compound, symmetry, theory, remark, result
Pr2ThS5, Pnma, r2SCAN meta-GGA, -, hole mass along the a-axis 0.77 m_0; c-axis hole effective mass 0.96 m_0; b-axis hole effective mass 1.4 m_0
trigonal CaO6RhSb, P-31c, r2SCAN meta-GGA, -, Sb-site Vzz 6.62 ×10²¹ V/m²; EFG asymmetry parameter η at the Sb site 0.51; Sb quadrupolar coupling magnitude 86.9 MHz; highest Sb NQR frequency 24.9 MHz; O-site Vzz -8.20 ×10²¹ V/m²; EFG asymmetry parameter η at the O site 0.81
rhombohedral Cl8Cs6Pb, R-3, r2SCAN+rVV10 shifted to the HSE06 gap, -, optical absorption edge at 1 μm⁻¹ (direct transitions only) 5.45 eV; computed excess of the optical onset over the energy gap 0.00 eV; optical absorption edge at 10 μm⁻¹ (direct transitions only) 5.52 eV; α at 589 nm (direct transitions only) 0.00 per μm; limiting efficiency of a 0.5-micrometre-thick solar cell based on the direct absorption spectrum 0.0 %
triclinic C10H8F3LiN4O, P-1, r2SCAN+rVV10, -, electron DOS effective mass 14 m_0; effective density of states at the conduction band edge at 300 K 1.3e+21 per cm³; energy distance from the lowest conduction band to the next 0.02 eV; mh 9.8 m_0; mh* (DOS) 8.1 m_0; hole effective density of states (Nv) at 300 K 5.8e+20 per cm³
AgZn6Ga, R-3, r2SCAN meta-GGA, -, DOS at the Fermi level 0.25 per eV per atom
tetragonal CaRh5Ti4, P4/mmm, r2SCAN meta-GGA, -, Im ε_inter at ħω = 3 eV 19; Im ε_inter at ħω = 5 eV 11
C10H17N3PbS2, P-1, r2SCAN+rVV10 shifted to the HSE06 gap, -, "n (λ = 589 nm, E at 45° to a) 1.99; n (λ = 589 nm, E at 46° to a) 2.01; n(589 nm) at 28° from c 2.30"
rhombohedral AgBiO6Y2, R3, r2SCAN + SOC, -, band gap Eg including spin-orbit coupling (r2SCAN) 1.03 eV
monoclinic AsS3Sc6Se2, C2/m, r2SCAN meta-GGA, -, dNN(Sc–S) 2.57 Å; dNN(Sc–As) 2.68 Å; dNN(Sc–Se) 2.77 Å
AuGe2Se2, C2/m, r2SCAN+rVV10, -, mean imaginary part of the interband dielectric function from 800 to 2500 nm 9.3
orthorhombic B2IrMo2, Immm, r2SCAN meta-GGA, -, formation enthalpy -0.42 eV per atom
tetragonal AsSn5Te4, I4/mmm, r2SCAN+rVV10, -, real permittivity ε′ at 633 nm -29; ε2 at 633 nm 49
orthorhombic CsS5ScU, Cmcm, r2SCAN+rVV10, -, electron DOS effective mass 6.2 m_0; effective density of states at the conduction band edge at 300 K 3.8e+20 per cm³; ΔE to next CB (same spin) 0.03 eV; mh 4.0 m_0; mh* (DOS) 5.5 m_0; hole effective density of states (Nv) at 300 K 3.3e+20 per cm³
orthorhombic InMg3Rh, Cmcm, r2SCAN meta-GGA, "metallic, and in good metals electrons carry most of the heat", B/G 2.45; longitudinal wave velocity 4.67 km s⁻¹; transverse acoustic velocity 2.40 km s⁻¹; average acoustic velocity 2.69 km s⁻¹; Debye temp. 297 K; minimum phonon thermal conductivity 0.73 W/(m K)
orthorhombic C6H6N4NiS2, P212121, r2SCAN+rVV10, -, Ni-site Vzz 4.84 ×10²¹ V/m²; EFG asymmetry parameter η at the Ni site 0.06; Ni quadrupolar coupling magnitude 19.0 MHz; highest Ni NQR frequency 9.49 MHz
orthorhombic Pt2SnTl, Pmmn, r2SCAN meta-GGA, -, N(EF) including spin-orbit coupling 0.37 per eV per atom